Computed values

ωB97M-V/SMD//B3LYP-D4 run on the aqueous cleavage of the Si-O bond of Si(OSiH3)F2-OSiH3 (a cluster model of SiO2) by H3PO4, 3 further explicit waters, etchant at 1 mol/L, associative path (remark: this method missed its lab check) finished: electronic energy ΔE of the first intermediate (an adduct) with the separated reactants as zero = -45.1 kJ mol⁻¹, electronic energy of the second transition state (hydrogen transfer) with respect to the isolated reactants = -23.5 kJ mol⁻¹, E_el(INT2, adduct) − E_el(separated reactants) = -28.8 kJ mol⁻¹, E_el(INT3, adduct) − E_el(separated reactants) = -22.0 kJ mol⁻¹